Calculated properties

Formula	Space group	Functional	Incompressibility [GPa]
B2 La1 Pt8 Sr1	P6/mmm	DFT-r2SCAN	185
C12H22N10O8	P-1	r2SCAN+rVV10	23
MnB	Cmcm	DFT-r2SCAN	254
Ge1 Rh1 Tm1	Pnma	DFT-r2SCAN	136
Ti2AlSb3	P-4m2	DFT-r2SCAN	98
potassium perbromate	Pnma	DFT-r2SCAN	20
Bi2 Ca1 Sr1 Zn1	Cmc2_1	r2SCAN+rVV10	38
YMg12	I4/mmm	DFT-r2SCAN	41